Calculated properties

r²SCAN predicts that Fe₂CuAl (I4/mmm) has an average QTAIM charge of Fe of -0.22 e, an average QTAIM charge of Cu of -0.98 e and an average QTAIM charge of Al of 1.43 e. r²SCAN predicts that Sc10Ge3Si3 (P-62m) has an average QTAIM charge of Sc of 1.38 e, an average QTAIM charge of Ge of -2.18 e and an average QTAIM charge of Si of -2.26 e. r2SCAN+rVV10 gives Na3LiTh2Te6 (C2/m) an average QTAIM charge of Na of 0.85 e, an average QTAIM charge of Li of 0.91 e, an average QTAIM charge of Th of 2.07 e and an average QTAIM charge of Te of -1.27 e. r²SCAN gives Ca₂Cu₄SnAs₃ (P-4m2) an average QTAIM charge of Ca of 1.44 e, an average QTAIM charge of Cu of -0.05 e, an average QTAIM charge of Sn of 0.08 e and an average QTAIM charge of As of -0.92 e. r²SCAN gives Tl2Al2O(PO4)2 (P-1) an average QTAIM charge of Tl of 0.83 e, an average QTAIM charge of Al of 2.59 e, an average QTAIM charge of P of 3.89 e and an average QTAIM charge of O of -1.62 e. r²SCAN predicts that Ba₂Mg₅In₅ (Pmmm) has an average QTAIM charge of Ba of 1.16 e, an average QTAIM charge of Mg of 1.12 e and an average QTAIM charge of In of -1.59 e. r²SCAN predicts that Sc₄Rh₂Pt (R-3m) has an average QTAIM charge of Sc of 1.52 e, an average QTAIM charge of Rh of -2.12 e and an average QTAIM charge of Pt of -1.85 e. r²SCAN gives Ba₃Sc₂NbO₉ (P-3m1) an average QTAIM charge of Ba of 1.58 e, an average QTAIM charge of Sc of 2.09 e, an average QTAIM charge of Nb of 2.84 e and an average QTAIM charge of O of -1.31 e.